Computed values

We ran WC on TiCo2Pt [P4/mmm] (remark: doubtful: it includes the strain energy of another functional's geometry) and found that its formation energy from the elements is -0.5 eV atom⁻¹. When La2Pt3AgSi4 [P-4m2] is calculated with PET-OMat-S (machine-learned potential), the formation energy from the elements is -1.0 eV atom⁻¹. When Zr substituting for Hf in MgV2HfO6 [R3] (1 in 4) is calculated with r2SCAN+D3(BJ) (remark: doubtful: it includes the strain energy of another functional's geometry), the substitution energy E_sub is 0.2 eV. We ran HSE06 hybrid DFT on Sb at the As position (next to 1 Al and 3 Ga) in monoclinic Ga3Al3P4As2 [Pm] (1 in 4) and found that its computed largest gap near E_F is 1.805 eV and its computed highest occupied to lowest unoccupied eigenvalue gap is 1.805 eV. We ran HSE06 hybrid DFT on a (100) surface slab of Pt2Pd2Sn (about 9 Å thick ({100} on the underlying tetragonal axes)) and found that its density of electronic states g(E) within roughly 0.2 eV on either side of the Fermi level is 0.466 states/eV per atom. We ran rev-vdW-DF2 on monoclinic Sn2TiTe5Se [Cm] and found that its formation energy from the elements is -0.3 eV atom⁻¹. We ran r2SCAN meta-GGA on orthorhombic CoInAgCu2 [Cmcm] and found that its average volume per atom is 15 A^3/atom. When neutral antisite Pd on the Mg sublattice in monoclinic MgPd4Sb [C2/m] (36-atom cell, from the pure elements) is calculated with r2SCAN meta-GGA (remark: doubtful: it includes the strain energy of another functional's geometry), the defect formation energy is 1.1 eV. When Pb at the Si position (site 4 of 4) in monoclinic La2NiCuSi4 [C2] (1 in 16) is calculated with DFT (PBEsol), the density of electronic states g(E) within roughly 0.4 eV on either side of the Fermi level is 0.338 states/eV per atom. We ran vdW-DF-C09 on orthorhombic TaWAs2 [Amm2] (remark: doubtful: it includes the strain energy of another functional's geometry) and found that its ΔH_mix relative to WAs (Cmcm) and TaAs (Cmcm) is 5.842 meV atom⁻¹. We ran DFT (PBEsol) on C at the B position in orthorhombic NbPtB [Cmcm] (1 in 10) and found that its density of electronic states g(E) within roughly 0.4 eV on either side of the Fermi level is 0.403 states/eV per atom. We ran MACE-MPA-0 (machine-learned potential) on the (101) surface of SnGe2 [I41/amd] (8.2 Å film, hydrogen-capped) and found that its surface formation energy with respect to the bulk and H2 molecules is 0.326 J/m2. We ran r2SCAN+D4 on a neutral K vacancy (14-fold site) in orthorhombic K5AgO2Cl2 [Cmmm] (30-atom cell) and found that its total magnetization of the cell is 1 Bohr magnetons and its largest local magnetic moment (spin contribution) is 0.180 Bohr magnetons. When the (101) surface of Fe2Ir3Zn [P4/mmm] (10.4 Å film) is calculated with DFT-LDA, the magnetic moment per atom is 0.7 μB/atom. When Hg at the Ga position in orthorhombic Y5Ir2Ga [Fmmm] (1 in 4) is calculated with r2SCAN meta-GGA, the density of electronic states g(E) within roughly 0.4 eV on either side of the Fermi level is 0.866 states/eV per atom. When the (10-11) surface of CdO [P63/mmc] (8.2 Å film) is calculated with sX-LDA (remark: doubtful: this k-mesh is coarse for a metal), the electron affinity is 5.7 eV. When P at the As position (8-fold site) in orthorhombic ordered SrAg2Sb0.5As1.5 [C222] (1 in 9) is calculated with BEEF-vdW (remark: doubtful: it includes the strain energy of another functional's geometry), the substitution energy E_sub is 0.4 eV. When tetragonal Ag3Cu7 [P4/mmm] is calculated with DFT-LDA, the density of electronic states g(E) within roughly 0.2 eV on either side of the Fermi level is 0.310 states/eV per atom. We ran HISS on triclinic Ba2Se3 (010) [P-1] (19.6 Å film) and found that its computed direct gap E_g,dir is 2.770 eV. When tetragonal La5RuSe4 (110) [I4/m] (13.4 Å film) is calculated with vdW-DF-cx, the vacuum work function is 2.9 eV. When Cd at the Ir position (site 1 of 2) in tetragonal FeIr3 [P4/mmm] (1 in 24) is calculated with r2SCAN meta-GGA (remark: doubtful: it includes the strain energy of another functional's geometry), the substitution energy E_sub is 0.9 eV. We ran MVS on a (001) film of CoCr2Te4 (about 12 Å thick (on the ordered crystal's own axes)) and found that its vacuum work function is 4.9 eV. When the (10-10) surface of Mg6Pt2Ag [P-3m1] (8.0 Å film) is calculated with HSE06 hybrid DFT, the computed bandgap is 0.0 eV. When a neutral Hf interstitial in trigonal Hf2Zr2TaSe10 [P-3m1] (45-atom cell) is calculated with rev-vdW-DF2, the density of electronic states g(E) within roughly 0.4 eV on either side of the Fermi level is 0.349 states/eV per atom. When orthorhombic Nb2WSi6 [C222] is calculated with PET-OMAD-S (machine-learned potential), the formation energy from the elements is -0.6 eV atom⁻¹. When a (110) surface slab of Sc4RhGa3 (about 9 Å thick, with In for the outermost Ga) is calculated with DFT (PBEsol), the vacuum work function is 4.2 eV. When a neutral Mg-on-Al antisite in CaMgAl [C2/m] (36-atom cell) is calculated with r2SCAN meta-GGA, the density of electronic states g(E) within roughly 0.4 eV on either side of the Fermi level is 0.524 states/eV per atom. When tetragonal YRuSi (100) [P4/nmm] (14.6 Å film) is calculated with r2SCAN meta-GGA, the density of electronic states g(E) within roughly 0.2 eV on either side of the Fermi level is 0.723 states/eV per atom. We ran r2SCAN meta-GGA on the (100) surface of UPtGe [Imm2] (8.7 Å film) and found that its magnetic moment per atom is 0.9 μB/atom. When an atomically thin sheet of triclinic MnAs2F12 [P-1] (2 layers) is calculated with PBEsol+DMFT, the maximum dynamically screened moment of a d shell in the paramagnetic state is 4.916 Bohr magnetons and the maximum equal-time d-shell moment is 4.925 Bohr magnetons. When NbMo2N3 [P6322] is calculated with DFT (PBEsol), the shear sound speed (polycrystalline) is 4.941 km/s and the elastic Debye temperature θ_D is 756.6 K. When a (110) film of CrRh4 (about 13 Å thick ({210} on the underlying cubic axes), with Ir for the outermost Rh) is calculated with DFT-LDA (remark: doubtful), the vacuum work function is 5.2 eV.